Simulation summary

ordered LaIn0.5Ga0.5 (Fm-3m); WC (remark: doubtful: it includes the strain energy of another functional's geometry); ΔHf -0.5 eV atom⁻¹
ordered Ga0.6Al0.4N (I-4m2); PBEsol (remark: without LO-TO splitting); ω_max(Γ) 777 cm-1